First-principles data

scalar-relativistic r²SCAN gives an isolated pair of neutral Be and Rb atoms (lowest electronic state found, relative to the separate atoms) (remark: not checked against measurements) an interaction energy at a separation of 1.4 Å of 10.36 eV, an interaction energy at a separation of 1.5 Å of 7.639 eV, an interaction energy at a separation of 1.6 Å of 5.826 eV, an interaction energy at a separation of 1.8 Å of 3.758 eV, an interaction energy at a separation of 2 Å of 2.394 eV and an interaction energy at a separation of 2.2 Å of 1.425 eV. ωB97M-V/C-PCM//B3LYP-D4 predicts that the reaction of H3O⁺(aq) with the SiO2 model cluster Si(OH)2F-OSiH3 that hydrolyzes the Si–O bond (6 added explicit waters, c(etchant) = 1 mol/L, along the associative path) (remark: this method missed its lab check; probably too high, as the hydronium must stay beside the bond) has a largest free energy barrier at 25 °C measured from the reactants or any preceding minimum of 79.6 kJ/mol and a log₁₀(k_TST/s⁻¹) per bond (25 °C, [etchant] = 1 M) of -1.2. r2SCAN gives an O atom (neighbours In at 2.08 Å (which has 5 O), In at 2.17 Å (5 O), In at 2.19 Å (5 O), Zn at 2.25 Å (5 O); 2.54 Å from the defect) at an O vacancy (charge +1; the missing O was bonded to 3 In and 1 Ga; nearest metals In at 2.1 Å, In at 2.3 Å, Ga at 2.3 Å, In at 2.5 Å and Ga at 3.4 Å) in glassy InGaZnO4 (remark: not checked against measurements; a learned potential made the glass; it may ionize in a larger cell; this form is never the stable one in HSE06) an isotropic hyperfine interaction constant of the ¹⁷O nucleus of -70.3 MHz, an oxygen-17 principal hyperfine parameter A of smallest magnitude of -65.3 MHz, a ¹⁷O hyperfine tensor eigenvalue of second-largest magnitude of -66.4 MHz and a largest-magnitude ¹⁷O A-tensor principal component of -79.3 MHz. rev-vdW-DF2 predicts that an ordered monolayer of the thiol C18H38S (R-SH → RS* + ½ H2, R = octadecyl) on bare Ag(111) (4.63 molecules per nm², 1 per cell) (remark: not checked against measurements) has a work function Φ of the uncoated substrate of 4.77 eV. PBEsol predicts that a superlattice built from repeated rutile TiO2/HfO2 (101) bilayers (cation planes per layer: 1/1, stress: zero, SG Pc, axes: ideal rutile) (remark: not checked against measurements; undoped rutile TiO2 comes out much too soft) has an avg. Ti polar shift ∥ a of 0.138 Å, a mean polar off-centring of titanium along the b axis of 0.000 Å and a site-averaged Ti polar displacement δc of 0.075 Å. PBEsol predicts that silicon at the Σ11 [1-10](332) symmetrical tilt grain boundary in body-centered cubic molybdenum (solute coverage of 1.07 nm⁻²) (remark: the same calculation in r2SCAN missed its lab check) has a min. E_seg, E(most stable segregation site) − E(most stable site in bulk Mo) of -0.51 eV. harmonic transition-state theory on optB88-vdW//rev-vdW-DF2 gives the step in which adsorbed Ir(CH2CHCH2)(CO)3 and adsorbed O react to give adsorbed Ir(CH2CHCH)(CO)3 and adsorbed OH on Ir(211) (remark: the same calculation in rev-vdW-DF2 missed its lab check on barriers; the barrier may be far too high, as the path may not begin at the reactant's lowest pose; further bonds break past the saddle) a common logarithm of the rate constant of the forward reaction in s⁻¹ per site, at 200 °C and unit coverages of -6.5, a common logarithm of the rate constant of the forward reaction in s⁻¹ per site, at 300 °C and unit coverages of -3.1, a common logarithm of the rate constant of the forward reaction in s⁻¹ per site, at 400 °C and unit coverages of -0.7 and a log10 of the reverse rate constant in s⁻¹ at 300 °C, per site at unit coverages of -9.8. DD-r²SCAN gives interstitial Fe in α-quartz SiO2 (P3221) (in its lowest form at each charge) (remark: not checked against measurements) a relaxation volume in charge state +2 with the Fermi level at the valence band maximum of 4.3 Å^3 and a relaxation volume in charge state +2 with the Fermi level at the conduction band minimum of 45.6 Å^3. PBEsol at r²SCAN's lattice predicts that an arsenic–carbon defect pair (As_Si–C_i) in diamond cubic Si (charge +1, C1 symmetry, local vibrational mode: the 2nd highest of 2, mainly a stretch of Si-C) has a harmonic frequency calculated in the 64-atom host supercell with one k-point of 880 cm^-1. r²SCAN + Landauer transport gives a twin boundary on the (10-12) plane of WC-type TaN (remark: this method missed its lab check on pure metals' clean boundaries; sensitive to the cell, as the crystal has few channels) a RA product of 148 fΩ m², a mean electron reflection probability of 79.7 % and a G/A (Landauer) of 0.005385 ×10¹⁵ S/m². ωB97M-V without VV10//ωB97X-D3(BJ) gives gaseous Fe(CO)4(SMe2) (name: tetracarbonyl(dimethyl sulfide)iron) a dipole moment of 4.51 D. RPBE predicts that nickel-site boron (BNi) in cubic AlNi (Pm-3m) (remark: not checked against measurements) has a relative formation energy of B (most stable site = 0) under extreme Ni-rich conditions, at which a native defect forms at no energy cost of 1.50 eV, a relative formation energy of B (most stable site = 0) under extreme Al-rich conditions, at which a native defect forms at no energy cost of 0.00 eV and an E_f − E_f,min for B sites at mid-range chemical potentials of 0.60 eV. HSE06 on r²SCAN geometries predicts that Mg-doped GaN (P63mc, 2.78% of Ga sites substituted, 1.2×10²¹ cm⁻³) (neutral dopants arranged periodically, fixed undoped r2SCAN cell, without spin-orbit interaction) (remark: this method missed its lab check) has a rigid-band blue shift of the absorption edge of the undoped host at the same hole density of 0.297 eV, an optical mass m_opt of the pristine host in the rigid-band approximation (RBA) at equivalent hole doping of 1.36 m0 and a bare plasma frequency ωp of the pristine host under rigid-band p-type doping to the same carrier density of 1.11 eV. r²SCAN+rVV10//rev-vdW-DF2 gives the reaction Me-amd* → CH3NC(CH3)NCH2* + H* on Ni(111) (Me-amd: N,N'-dimethylacetamidinate) (remark: the same calculation in rev-vdW-DF2 missed its lab check) a forward activation barrier from the adsorbed reactant of 0.64 eV. HSE06 on r²SCAN geometries predicts that a Ga atom (neighbours O at 1.87, 1.89, 1.89 and 2.01 Å; nearest metal Ga at 2.86 Å; 1.73 Å from the defect) at an O vacancy (charge +1; the missing O was bonded to 3 Ga; nearest metals Ga at 1.7 Å, Ga at 1.9 Å, Ga at 2.4 Å, Ga at 3.3 Å and Ga at 3.6 Å) in glassy Ga2O3 (remark: not checked against measurements; a learned potential made the glass; this method's Ga and In couplings were 30 to 70% too small in two measured radicals; the isotropic part lacks core polarization; this form is never the stable one in HSE06) has a ⁶⁹Ga isotropic HFC constant of 971 MHz, a ⁶⁹Ga hyperfine tensor eigenvalue closest to zero of 931 MHz, a ⁶⁹Ga HFC tensor principal value of intermediate magnitude of 935 MHz and a principal ⁶⁹Ga HFCC (largest in magnitude) of 1049 MHz. ωB97M-V/SMD//B3LYP-D4 with 12 explicit outer waters gives In(C3H4N2)(H2O)5³⁺ (aq) (octahedral, singlet, ligand bound by 1 ring N, protonated at ring N; ligand, in any protonation state: imidazole) a net IAO charge on the outer-sphere waters of 0.87 e. PBEsol predicts that diffusion of the Si vacancy along the (111) twin boundary in MnP-type NiSi (remark: not checked against measurements) has a ΔEm ([1-10]) of 1.65 eV, a migration barrier in the plane, perpendicular to [1-10] of 1.65 eV, a lowest activation energy for migration along the boundary minus that in the bulk of 0.70 eV and a migration barrier in the easiest direction minus the bulk's, plus the segregation energy of 0.15 eV. ωB97M-V/SMD//B3LYP-D4 gives the wet-etch step in which aqueous F⁻ breaks the Si-H bond on silicon (modeled as the cluster SiH(SiH3)2-H) (4 added explicit waters, c(etchant) = 1 mol/L, along the associative path) (remark: this method missed its lab check) an electronic energy of the pre-reaction complex with respect to the separated reactants of -22.4 kJ/mol, an electronic energy ΔE of the first TS (formation of the silicon-fluorine bond) with the isolated reactants as zero of 9.3 kJ/mol, an electronic energy of the adduct intermediate relative to the separated reactants of -9.4 kJ/mol, an electronic energy of TS2 (Si–H bond cleavage and H transfer) relative to separated reactants of 60.2 kJ/mol and a ΔEel(separated reactants → product complex) of -46.8 kJ/mol. a collision-limit estimate on CCSD(T)//PBE0-D3(BJ) gives the gas-phase reaction In(OH)2 → In(OH) + OH (remark: not checked against measurements) an upper limit of log10 k∞ (k∞ in s⁻¹) at 200 °C of -0.9, an upper limit of log10 k∞ (k∞ in s⁻¹) at 300 °C of 2.2 and an upper limit of log10 k∞ (k∞ in s⁻¹) at 400 °C of 4.3. HSE06 gives a silicon–vacancy defect pair (SiAl–VO) in alpha-Al2O3 (charge -2, spin 1/2, about C1 symmetry, nucleus: O with 3 Al at 1.78 to 1.85 Å, 2.37 Å from the atom with the most spin) (remark: the sign means little, as η is near 1) an e²qQ/h for ¹⁷O of -2.28 MHz and an EFG asymmetry (Vxx − Vyy)/Vzz of 1. r²SCAN with HSE06 band edges gives interstitial Cu in FeSi-type RuSi (P213) (remark: an unsure finite-size correction; a lower state may be missing; such peaks were too low in GaN; this method missed its lab check on levels) a peak photon energy emitted if hole capture by the 0 charge state is radiative of 0.45 eV. r²SCAN+rVV10 gives the reaction [C5H9O2]* + MoO2Cl2 → Cl* + [C5H9O2]MoO2Cl* at a full inhibitor layer of pivalic acid (bound by tBuCOOH → C5H9O2* + ½ H2; 3.9 per nm²), less one molecule per cell, on bare (100) face of TiN (cell footprint 1.78 nm²) (remark: not checked against measurements; other bonds change too) an E(adsorbed products) − E(separated reactants) of 0.50 eV. r2SCAN predicts that polar orthorhombic (Pca21) ZrO2 with Ga on 6.25% of the cation sites and compensating vacancies on 1.56% of the O sites (0 GPa, Zr30Ga2O63 quasirandom supercell, single configuration) (remark: not checked against measurements) has a Hill bulk modulus, BH of 191 GPa and an isotropic aggregate shear modulus, (GV + GR)/2 of 86 GPa. r2SCAN gives Ge replacing Ga, plus added H, near the interface of an amorphous SiO2 layer on amorphous InGaZnO4 (2.5 Å into the a-InGaZnO4 from interface 1) (remark: one site in one model; not checked against measurements) an E_bind of H (isolated-atom reference, positive = stable against loss of the atom), EF at the amorphous InGaZnO4 VBM of 4.32 eV, a H binding energy with EF at midgap of a-InGaZnO4 (free-atom reference, positive = bound) of 3.56 eV and a binding energy Eb referenced to an isolated H atom, positive for a bound state, for the Fermi level at the conduction band minimum of amorphous InGaZnO4 of 2.81 eV. r²SCAN with HSE06 band edges predicts that tungsten at an interstitial site (W_i) in monoclinic ordered Ga0.125Al0.875N (Cm) (ordered alloy, chemical potentials referenced to the elemental phases) (remark: a lower state may be missing; not checked against measurements) has a defect formation energy at mid-gap of 10.14 eV and an energetically most favorable charge state, Fermi level halfway between VBM and CBM of 2 e. r²SCAN+rVV10 gives a (0001) slab in vacuum with 2 cation layers cleaved from bulk wurtzite AlN (space group P6_3mc) (2×2 cell, with 3 × (OH⁻ added on the positive face and H⁺ added on the negative face) per 33 Å² cell, faces named by its polarization as cut) (remark: not checked against measurements; the film left that phase as it relaxed, and what it became depends on the search; the phase may yet survive in DFT) a surface excess energy per unit area relative to the parent crystal and gaseous H2O at 0 K, averaged over both sides of -0.164 J/m² and a 0 K formation energy E_form relative to wurtzite bulk (P63mc) and H2O(g) of -85.1 meV per cation. HSE06 gives Co on Ga's site in wurtzite GaN (P63mc) (net spin 5 μB at charge +1 and 4 μB at charge 0) (remark: such barriers missed their lab check, and real ones can be far lower) a height of the crossing point above the initial-state minimum in the configuration coordinate diagram, hole capture at q = 0 of 0.06 eV and a Marcus barrier for hole capture in charge state 0 of 0.06 eV. rev-vdW-DF2 predicts that CH2C(O)O/Ru(0001) has an adsorbate net charge from Bader charge analysis of -0.88 e, a ΔΦ (after minus before adsorption) at one adsorbate per 1.02 nm² of 0.00 eV and a harmonic ν_max of the adsorbate of 3077 cm^-1. r²SCAN+rVV10 predicts that the reaction HfCp(NMe2)3 → C11H22HfN3* + H* (by C-H scission; HfCp(NMe2)3 = (cyclopentadienyl)tris(dimethylamido)hafnium) at a full inhibitor layer of pivalic acid (bound by tBuCOOH → C5H9O2* + ½ H2; 3.4 per nm²) on bare Cu(111) surface (cell footprint 1.48 nm²) (remark: an unconfirmed saddle; the inhibitors move aside, over an unknown barrier) has a C–H distance of the forming or breaking bond in the activated complex of 1.87 Å, a H–Cu distance of the forming or breaking bond in the activated complex of 1.63 Å and a C–Cu distance of the forming or breaking bond in the activated complex of 3.35 Å. LAK on r²SCAN geometries predicts that an In atom (neighbours O at 2.14, 2.19, 2.21, 2.25 and 2.34 Å; nearest metal Ga at 3.04 Å; 2.11 Å from the defect) at an O vacancy (charge +1; the missing O was bonded to 1 In and 2 Ga; nearest metals Ga at 1.7 Å, In at 2.1 Å, Ga at 2.4 Å, Ga at 2.7 Å and Ga at 3.5 Å) in amorphous In-Ga-O with In:Ga = 3:1 (remark: a learned potential made the glass; this form is never the stable one in HSE06) has a s-projected atomic spin population (PAW sphere) of 0.042 electrons, a p-orbital spin population in the atom's PAW sphere of 0.041 electrons and a d-orbital spin population in the atom's PAW sphere of 0.009 electrons. HSE06 gives Be and Zr co-doped wurtzite AlN (4.17% and 4.17% of cation sites, respectively) (0 GPa, Al44Be2Zr2N48 quasirandom supercell, single configuration) a longitudinal acoustic velocity along c (open circuit) of 10.57 km/s. LAK on r²SCAN geometries predicts that Cd-substituted GaAs (F-43m, 3.12% Cd occupancy on the Ga site, 6.9×10²⁰ cm⁻³) (neutral dopants arranged periodically, fixed undoped r2SCAN cell, without spin-orbit interaction) (remark: the same calculation in HSE06 missed its lab check) has a calculated ΔEg on doping (host-like band edges) of -0.074 eV.